Computed values

An N atom (bonded to 2 C and Hf, and to Si of the surface) of intact adsorbed Hf(NEtMe)4 on a-SiO2 with F coverage of 4.1 nm⁻² (coverage 0.69 per nm²) was studied in r2SCAN+rVV10 (remark: one small patch, and a learned potential made the glass; the surface is metastable, as it has a lower form), where its bond length N-C equals 1.49 Å, its bond length N-Hf equals 2.33 Å, its bond length N-Si (to the surface) equals 1.88 Å and its height above the adsorbate-free surface's top heavy atom equals 0.6 Å. Within PBEsol on HSE06 geometries, the (N_{i}–Ga_{Al}) defect complex in AlN (aluminum nitride) (charge +1, spin 1, about Cs symmetry) is found to have a net spin on all the Al atoms of 0.15 electrons, a net spin on all the Ga atoms of 0.04 electrons and a net spin on all the N atoms of 1.81 electrons. the Cl-for-O substitution in amorphous In-Ga oxide with 1 In to every 5 Ga was studied in DD-PBE0 (remark: a learned potential made the glass; not checked against measurements), where its standard deviation over sites of the reaction energy of filling the O vacancy (from ½Cl2, charge 0 when empty and +1 when filled, Fermi level at the conduction band minimum) equals 0.44 eV. An O atom (in C10H9Co2O4; bonded to C; O-C 1.17 Å; one of 2 alike) of reacted dicobalt hexacarbonyl tert-butylacetylene (split into C10H9Co2O4 (on Ir), 2 × CO (on Ir) and H (on Ir)) on clean (111) surface of iridium (coverage 0.63 per nm²) was studied in PBEsol ΔSCF on r2SCAN+rVV10 geometries (remark: not checked against measurements; other products may be lower), where its core-level O 1s binding-energy shift (relative to O bonded to C in gaseous CCTBA, after adding the adsorbate-free surface's work function) equals -2.89 eV. Within optB88-vdW//rev-vdW-DF2, the reaction cyclo[C(CH3)N(CH3)SiHN(CH3)]* → cyclo[C(CH3)N(CH3)SiN(CH3)]* + H* on Ni(111) (remark: the same calculation in rev-vdW-DF2 missed its lab check; the barrier may be far too high, as the top wasn't joined to the reactant; no saddle, as the path falls straight to the products) is found to have an energy of the proposed path's top above the adsorbed reactant of 0.34 eV. Within PBEsol on rescaled r2SCAN geometries, a free-standing 0.58 nm diameter [001] nanowire of Ru2Si (space group Pnma) (15 atoms per repeat, as Ru10Si5) (remark: not checked against measurements; partly reconstructed from the ideal cut) is found to have an excess energy over the bulk crystal (0 K) of 1.579 eV/atom and an excess energy per nominal surface area (0 K) of 2.84 J/m². An In atom (bonded to 5 O at 2.06 to 2.30 Å) in amorphous mixed oxide of indium, gallium and zinc in the atomic proportions 2:1:3 (defect-free, quenched sample 4) was studied in LAK on r2SCAN geometries (remark: such values missed their lab check, which had only other elements; a learned potential made the glass), where its quadrupole coupling C_Q of ¹¹⁵In equals -257 MHz. The (F_{i}–Si_{Ga}) defect complex in InGaZnO4 (IGZO) (space group P2/m) (with its cations ordered, net spin 1 μB at charge +1 and 0 μB at charge 0, in a metastable form at charge 0) was studied in HISS (remark: the same atoms are lower as another defect; one vibration describes it poorly; such values missed their lab check), where its Huang Rhys factor (charge +1, from the geometry of charge 0) equals 66, its effective phonon energy (charge +1, along the +1/0 configuration coordinate) equals 20 meV, its Huang Rhys factor (charge 0, from the geometry of charge +1) equals 58, its effective phonon energy (charge 0, along the +1/0 configuration coordinate) equals 34 meV and its emission width at 0 K (electron capture at charge +1) equals 0.41 eV. Within r2SCAN on HSE06 geometries, Au_{Si} in zincblende silicon carbide (3C polytype, charge -1, spin 1, about C3v symmetry, nucleus: Au with 4 C at 2.11 to 2.14 Å, part of the defect and with the most spin) (remark: the ground state is unsure) is found to have a net spin on the atom (in its Voronoi cell) of 0.407 electrons. The (O_{As}–Ga_{As}) defect complex in GaAs (gallium(III) arsenide) (in its lowest form at each charge) was studied in DFT-HSE06 (remark: the spin is unsure), where its change in formation energy at a hydrostatic volume change of -1.5% (charge +1, Fermi level at the valence band top) equals -45 meV, its change in formation energy at a hydrostatic volume change of +1.5% (charge +1, Fermi level at the valence band top) equals 31 meV, its change in formation energy at -2% biaxial strain in the (001) plane in the most favourable orientation (charge +1, Fermi level at the valence band top) equals -111 meV and its change in formation energy at +1% strain under uniaxial stress along [110] in the most favourable orientation (charge +1, Fermi level at the valence band top) equals -30 meV. A Zn atom (bonded to 4 O; 3.56 Å from the defect) at interstitial H (charge -1; as H on metal; nearest metals Zn at 1.6 Å, Zn at 1.6 Å, Ga at 3.0 Å, Zn at 3.5 Å and Zn at 3.6 Å) in amorphous Ga-Zn-O with Ga:Zn = 1:2 was studied in LAK on r2SCAN geometries (remark: such values missed their lab check; a learned potential made the glass; usually not the lowest form at this charge; includes a lasting rearrangement of the glass), where its quadrupole coupling C_Q of ⁶⁷Zn equals 18.5 MHz. Within rev-vdW-DF2, atomic S on the Si-terminated NiSi2(111) surface (2.0 S atoms/nm², most stable site) (remark: this method missed its lab check on pure metals) is found to have an adsorption energy (S taken from gaseous H2S minus H2, negative if exothermic) of -1.04 eV. The band of the O-H stretch of weakly hydrogen-bonded OH bonded to two Al (2 modes per cell) at the reacting site after the step O-H* + HfCl4 → O-HfCl3* + HCl on hydroxylated α-Al2O3(0001) with a bridging OH density of 15.3 nm⁻² (1.4 nm² cell) was studied in r2SCAN+rVV10 (remark: such values missed their lab check in r2SCAN+rVV10; the product may have lower forms), where its harmonic wavenumber of the band's lowest mode equals 3728 cm-1 and its harmonic wavenumber of the band's highest mode equals 3738 cm-1. One Ar atom in amorphous HfAl2O5 (at one cell's bottleneck, in a ring of 4 Al, 1 Hf and 5 O atoms, centred 1.89 Å from the nearest atom of the undisturbed glass, closest contact Ar to Al 2.35 Å) was studied in transition-state theory on r2SCAN+rVV10 (remark: not checked against measurements; a learned potential made the glass; bonds of the glass change; one of the path's saddles is unconfirmed, so the barrier may be too low; uncertain by an order of magnitude or more; a real film may be far more permeable), where its log10 of the permeability in mol/(m s Pa) (that cell's, dilute gas, 25 °C) equals -97.9, its log10 of the permeability in mol/(m s Pa) (that cell's, dilute gas, 200 °C) equals -67.1 and its log10 of the permeability in mol/(m s Pa) (that cell's, dilute gas, 400 °C) equals -51.4. the gas-phase proton-transfer reaction Ti(CH3)Cl3 + HCOOH → Ti(HCOO)(CH3)Cl2 + HCl was studied in ωB97X-D3(BJ), where its reaction entropy at 298 K and 1 bar equals -15.2 J/(mol K) and its zero-point contribution to the reaction enthalpy equals -11.2 kJ/mol. SiClOCH(CH3)2 adsorbed on the Si/Ti-terminated Ti5Si3(0001) surface was studied in rev-vdW-DF2 (remark: the program warned about an electronic state), where its net Bader charge on the adsorbate equals -0.94 e, its work function change on adsorption (one adsorbate per 1.44 nm²) equals -0.30 eV and its highest harmonic wavenumber of the adsorbate equals 3020 cm-1. Within PBEsol with a finer k-mesh on r2SCAN+rVV10 geometries, a shorted capacitor of tetragonal (P4mm) PbTiO3 (001) between Ru(0001) electrodes (11 cation planes thick, ending in TiO2, hcp Ru strained to fit the film, abrupt single-domain model) (remark: the same calculation in HSE06 missed its lab check; a band edge is near the Fermi level in r2SCAN+rVV10, so carriers may spill into the film; electrons in the film probably pin an interface's barrier) is found to have an electron barrier (interface that the polarization points away from) of 0.15 eV, an electron barrier (interface that the polarization points toward) of 0.03 eV, a hole barrier (interface that the polarization points away from) of 1.54 eV and a hole barrier (interface that the polarization points toward) of 1.66 eV. Within rev-vdW-DF2, the dissociation of adsorbed CH3CHC into adsorbed CH2CHC and H on Mo/Si-terminated tetragonal MoSi2(110) is found to have a C-H distance in the transition state (breaking bond) of 1.62 Å, a magnitude of the transition state's imaginary frequency (rigid slab) of 759 cm-1, a net Bader charge on the adsorbate in the transition state of -1.89 e and a zero-point correction to the forward barrier of -0.13 eV. Within DD-r2SCAN, Co_{Ga} in β-gallium(III) oxide (space group C2/m) (on the Ga site with 6 O neighbours at a mean 2.00 Å, net spin 2 μB at charge 0 and 3 μB at charge -1, in a metastable form at charge 0) (remark: a lower electronic state was found; the host also self-traps holes; such values missed their lab check) is found to have a vertical emission energy if radiative (hole capture at charge -1) of 1.37 eV and a vertical photoionization energy (hole release from charge 0) of 3.77 eV. The (Mn_{i}–Au_{Si}) defect complex in Si (silicon) (charge -1, spin 5/2, about C3v symmetry, nucleus: Si with 3 Si at 2.32 Å and 1 Au at 2.33 Å, 4.84 Å from the atom with the most spin) was studied in DD-PBE0 on HSE06 geometries (remark: sensitive to the k-mesh), where its net spin on the atom (in its Voronoi cell) equals -0.001 electrons. V on Ta's site in Ta5N6 (space group P63/mcm) (the lowest of the inequivalent sites) was studied in RPBE on r2SCAN geometries (remark: not checked against measurements), where its solution energy (against bulk V and bulk Ta) equals -0.43 eV. Within RPBE on r2SCAN geometries, dissolved Pt in NbSi2 (space group P6222) (rich limits set by the pure elements or spontaneous vacancies, ignoring other compounds) (remark: not checked against measurements) is found to have an equilibrium activation energy of diffusion as an interstitial, from its most stable site (Nb-rich) of 3.76 eV and an equilibrium activation energy of diffusion as an interstitial, from its most stable site (Si-rich) of 3.61 eV. Within r2SCAN with a full core hole, an O atom (neighbours Ga at 1.84 Å (which has 4 O), Ga at 2.08 Å (5 O), In at 2.18 Å (6 O)) in amorphous In-Ga-Zn oxide (In:Ga:Zn = 1:3:2) (defect-free, quenched sample 6, 1 eV broadening, energy scale calibrated to ZnO's measured peak) (remark: not checked against measurements; a learned potential made the glass) is found to have a peak cross-section of the O K-edge absorption (1st of 2 peaks) of 1.22 Mb and a peak cross-section of the O K-edge absorption (2nd of 2 peaks) of 0.67 Mb. Within r2SCAN on r2SCAN+rVV10 geometries, reacted Hf(NEtMe)4 (turned into C12H33HfN4 (with H from the slab, on Hf and O)) on HfO2(-111) (monoclinic, hydroxylated, 2.3 terminal OH + 2.3 bridging OH + 2.3 H2O per nm²) (coverage 0.76 per nm²) (remark: other products may be lower) is found to have a shift of the vacuum level by the adsorbate (relative to the adsorbate-free surface) of -0.53 eV. a cluster of 4 Nb atoms on the clean β-Si3N4(0001) surface (unreacted with the surface) was studied in r2SCAN+rVV10 (remark: this method missed its lab check; an atom lies within the surface; the surface is metastable, as it has a lower form), where its energy of the heaped or upright form less the flat-lying form equals -0.32 eV. An In atom (bonded to 6 O; 3.14 Å from the defect) at interstitial H (charge -1; as a hydroxyl; nearest metals In at 2.5 Å, Ga at 2.7 Å, In at 2.8 Å, In at 2.8 Å and In at 3.1 Å) in amorphous In-Ga-O with In:Ga = 3:1 was studied in DFT-r2SCAN (remark: not checked against measurements; a learned potential made the glass; metals trap two of the electrons, and in HSE06 such forms are almost never as stable as charge +1; without the cell's charged background, about 0.2 eV higher per unit of positive charge; with the core hole its sign may differ), where its initial-state In 1s binding-energy shift (relative to its element's mean in the defect-free film) equals 0.38 eV and its initial-state In 1s binding-energy shift (relative to the same atom without the defect) equals 0.04 eV. the TS for inward diffusion of B into the stepped Rh(211) surface (1.4 B atoms/nm², between its most stable site on the surface and that up to 2.15 Å deep) was studied in rev-vdW-DF2, where its height of B above the clean surface's top atoms equals -1.45 Å, its distance from B to the nearest Rh equals 1.88 Å and its Bader charge of B equals 0.57 e. An O atom (bonded to 2 Ga and 1 Zn; 3.90 Å from the defect) at an O vacancy holding one H (charge +1; as H on metal; the missing O was bonded to 2 Ga and 1 Zn; nearest metals Ga at 1.9 Å, Zn at 2.0 Å, Ga at 2.5 Å, Ga at 2.5 Å and Zn at 3.5 Å) in amorphous Ga-Zn-O with Ga:Zn = 2:1 was studied in DFT-r2SCAN (remark: such values missed their lab check; a learned potential made the glass; includes a lasting rearrangement of the glass), where its quadrupole coupling C_Q of ¹⁷O equals 5.31 MHz and its field-gradient asymmetry η equals 0.19. Intact adsorbed acetylacetone (enol) on fluorinated hexagonal (wurtzite) ZnO(10-10) with a surface F density of 11.9 nm⁻² (coverage 0.75 per nm²) was studied in r2SCAN on r2SCAN+rVV10 geometries (remark: the surface is metastable, as it has a lower form; at best metastable, as a reacted form is lower; a bond of the surface opens), where its shift of the vacuum level by the adsorbate (relative to the adsorbate-free surface) equals -1.54 eV. The reaction Et* + H* → C2H6 (ligand's removal by adsorbed hydrogen; following C2H6 → Et* + H*) on clean (111) surface of Al (1.10 nm² cell) was studied in transition-state theory on r2SCAN+rVV10 (remark: not checked against measurements), where its log10 of the rate constant of crossing the barrier in s⁻¹ (100 °C) equals 1.6, its log10 of the rate constant of crossing the barrier in s⁻¹ (200 °C) equals 4.1, its log10 of the rate constant of crossing the barrier in s⁻¹ (300 °C) equals 5.7 and its log10 of the rate constant of crossing the barrier in s⁻¹ (400 °C) equals 6.9. Within r2SCAN+rVV10 on rescaled rev-vdW-DF2 geometries, the Si-terminated TaSi2(10-12) surface covered by a layer of F atoms (4.9 F atoms/nm²) (remark: the same calculation in rev-vdW-DF2 missed its lab check on pure metals) is found to have a mean adsorption energy per F atom (F taken from gaseous HF minus ½ H2, negative if exothermic) of -1.37 eV. Within rev-vdW-DF2, Ga in place of one Si atom in the top plane of the Co/Si-terminated CoSi2(110) surface is found to have a height of Ga above the clean surface's top atoms of 0.14 Å, a displacement of Ga from the lattice site of 0.19 Å, a distance from Ga to the nearest Co of 2.41 Å, a distance from Ga to the nearest Si of 2.72 Å, a Bader charge of Ga of 0.32 e and a largest displacement of a host atom of 0.13 Å.